We ran B3LYP-D4/C-PCM with no outer waters on [NiCl4(H2O)2]2− in water (octahedral, spin multiplicity 3) (remark: a species may have a lower form) and found that its shortest Ni–Cl bond length is 2.407 Å, its longest Ni–Cl bond distance is 2.505 Å and its d(Ni–OH2) is 2.205 Å.
We ran B3LYP-D4/C-PCM with no outer waters on [NiCl3(H2O)3] in aqueous solution (octahedral structure, 2S + 1 = 2) (remark: spin-contaminated) and found that its shortest Ni–Cl bond length is 2.238 Å, its longest Ni–Cl bond distance is 2.252 Å, its shortest Ni–O_w bond distance is 2.017 Å and its length of the longest nickel–water bond is 2.145 Å.